crystal, space group, system, functional, remark, result
"Hf0.5Zr0.5O2:Ge (Pca2₁, Ge on 18.8% of cation sites)", -, "stress-free, single Hf13Zr13Ge6O64 special quasirandom structure, collective polarization reversal through the Pbcm intermediate with oxygen crossing the cation planes", PBEsol, not checked against measurements; the polar phase is strongly distorted, "energy barrier for polarization reversal 181.9 meV per formula unit; energy difference between the reversed and initial states at fixed dopant positions -13.5 meV per formula unit; c-axis spontaneous polarization, half the polarization change on switching 96.3 μC cm⁻²"
NiBi3, Pnma, "r2SCAN structure, axes b < a < c", PBEsol, "without dispersion, so weakly bound layers or chains may lie too far apart", "ballistic-limit conductance per cross-sectional area, current crossing the (111) plane 0.424 ×10¹⁵ S/m²"
gaseous [(CuH)2]⁺, -, "doublet, rearranged, cation of: copper monohydride dimer", ωB97X-D3(BJ), -, Hirshfeld atomic charge of each Cu 0.61 e; Hirshfeld atomic charge of each H -0.11 e; Hirshfeld spin density on each copper atom 0.29; Hirshfeld spin density on each hydrogen atom 0.20
amorphous GaZnO_x (Ga/Zn = 1/2), -, "O atom (bonded to 1 Ga and 3 Zn; to 1 Ga and 2 Zn without the defect; 3.36 Å from the defect) at interstitial H (charge -1; as a hydroxyl; nearest metals Ga at 2.3 Å, Zn at 2.3 Å, Zn at 2.4 Å, Zn at 2.6 Å and Zn at 2.7 Å)", LAK on r2SCAN geometries, "such values missed their lab check; a learned potential made the glass; metals trap two of the electrons, and in HSE06 such forms are almost never as stable as charge +1; includes a lasting rearrangement of the glass", electric quadrupole coupling constant C_Q of the O-17 nucleus -4.53 MHz